(0001) In2Pt3 surface (P63/mmc), In termination above 3 Pt by r2SCAN => surface energy 1.05 J/m2